Simulation summary

compound, symmetry, functional, remark, Cr2B–V2B mixing energy (I4/mcm endmembers as reference) [meV atom⁻¹]
VCrB, Ima2, rMS-RPBEl, doubtful: the cell and its end members may not have kept one structure, -12.14